DFT results

Formula	Space group	System	Method	Remark	Mean in-plane stress (negative in compression) [GPa]
WMoTe4	P-6m2	under biaxial strain of -1.6% in the (0001) plane	rev-vdW-DF2	-	-2.579
zinc-blende CdTe	-	under biaxial strain of -1.5% in the (001) plane	GGA-PBEsol	-	-0.618
Zn2SnGeO6	R3	under biaxial strain of -2.4% in the (0001) plane	LDA	-	-10.75
In5Sn	R32	under biaxial strain of -2% in the (0001) plane	PBE+SOC	-	-0.225
Pt2Cu3	R-3m	under biaxial strain of -1% in the (11-20) plane	GGA-PBE	doubtful	-3.202
HfO2	P42/nmc	-1% biaxial strain in the (110) plane	GGA-PBEsol	-	-4.873
CaCuP	P63/mmc	under biaxial strain of -0.5% in the (0001) plane	GGA-PBEsol	doubtful	-0.979
rutile SnO2	P42/mnm	+2.4% biaxial strain in the (110) plane, other dimensions held	GGA-PBE	-	9.203
FeNi2TeO6	R3	under biaxial strain of +2% in the (0001) plane	GGA-PBE	not the ground state	5.665
ZrCu	Pm-3m	+0.75% biaxial strain in the (001) plane	GGA-PBE	doubtful	0.240
AuSn2Sb2	Aea2	under biaxial strain of -2% in the (001) plane	GGA-PBEsol	-	-1.414
M'-YTaO4	P2/c	(001) plane strained biaxially by -2.25%, remaining dimensions unchanged	GGA-PBEsol	-	-9.091
InGa3O6	R3	+2.4% biaxial strain in the (0001) plane, other dimensions held	GFN1-xTB (tight binding)	-	6.717
LuInTa2O8	P2	under biaxial strain of +3% in the (001) plane	r²SCAN	-	7.852
In2Ga3Sb5	I-4m2	under biaxial strain of +2.4% in the (001) plane	vdW-DF-cx	-	1.434
AuCu3-type ThSn3	-	under biaxial strain of -3% in the (001) plane	rSCAN	-	-2.596
Pb4C3Ge	P-4m2	under biaxial strain of -1.5% in the (001) plane	GGA-PBEsol	-	-1.372
Ta3VO10	Amm2	+1.6% biaxial strain in the (001) plane, other dimensions held	r²SCAN	-	3.279
Ba2TiSnO6	P4/mmm	(001) plane strained biaxially by -2.25%, remaining dimensions unchanged	GGA-PBEsol	-	-10.40
GeSi2N4	P21/m	under biaxial strain of -1.2% in the (001) plane	GGA-PBEsol	-	-5.087
ZrMo2O8	C2/c	+3% biaxial strain in the (010) plane	GGA-PBE	-	4.911
α-NiS	P63/mmc	(0001) plane strained biaxially by +2%, remaining dimensions unchanged	LDA	doubtful	7.133
Te3MoO12	R-3	(0001) plane strained biaxially by +1%, remaining dimensions unchanged	GGA-PBE	-	2.339
Cu3TaTe3Se	R3m	under biaxial strain of -2.4% in the (10-10) plane	GGA-PBEsol	doubtful	-1.936
LuGaO3	P63/mmc	-2.4% biaxial strain in the (11-20) plane, other dimensions held	GGA-PBE	-	-10.33
ZrCuHg2	F-43m	(001) plane strained biaxially by +3%, remaining dimensions unchanged	GGA-PBEsol	doubtful	6.374
Y3ScIn2N6	Pmmm	under biaxial strain of +3% in the (001) plane	r²SCAN	-	10.43
CaWO4	I41/a	under biaxial strain of -2% in the (001) plane	GGA-PBE	-	-3.438
ScCu2InO4	P-3m1	under biaxial strain of -3% in the (0001) plane	GGA-PBEsol	doubtful	-6.879
BeZnO2	Pmn21	(001) plane strained biaxially by -3%, remaining dimensions unchanged	GGA-PBE	-	-13.80
RuCo3GeSi3	R3	-0.75% biaxial strain in the (0001) plane	GGA-PBEsol	doubtful	-2.691
Ba4ZrTiSn2O12	I4/mmm	(100) plane strained biaxially by +2%, remaining dimensions unchanged	GGA-PBEsol	-	6.989